r2SCAN+SOC gives a neutral Si vacancy (8-fold site) in Ca2AuZn4Si3 [P-4m2] (30-atom cell, from the pure elements) (remark: doubtful: it includes the strain energy of another functional's geometry) a formation enthalpy of 1.2 eV. DFT (r2SCAN) gives neutral v_{Co} (site 2 of 3) in Co₃Ge₄La₂Ru [P4̄m2] (30-atom supercell, elemental reference states) a formation enthalpy of 0.7 eV. DFT-PBEsol predicts that neutral Zn_{Pd} (site 2 of 4) in Pd₉Ta₂Zn [P4/mmm] (24-atom supercell, elemental reference states) has a formation enthalpy of 1.4 eV. r2SCAN+D3(BJ) predicts that a neutral Zr vacancy (site 2 of 2) in Hf3Zr2Se6Te4 [P3m1] (45-atom cell, from the pure elements) (remark: doubtful) has a formation enthalpy of 5.2 eV. MACE-MPA-0 (machine-learned potential) gives a neutral Ga vacancy (site 2 of 2) in Ga3AlAs2Sb2 [C2] (32-atom cell, from the pure elements) a formation enthalpy of 1.7 eV. PET-OMat-S (machine-learned potential) predicts that neutral v_{Ta} (site 2 of 2) in Si₈Ta₂Ti₃Zr₃ [Pm] (32-atom supercell, elemental reference states) has a formation enthalpy of 2.5 eV. hybrid DFT (HSE06) predicts that a neutral N vacancy (site 5 of 8) in Ga2AlB5N8 [Pm] (32-atom cell, from the pure elements) (remark: doubtful: it includes the strain energy of another functional's geometry) has a formation enthalpy of 6.7 eV. PET-OMat-S (machine-learned potential) predicts that neutral Teᵢ in GaIn₃Te₄ [Pmmm] (32-atom supercell, elemental reference states) has a formation enthalpy of 1.4 eV.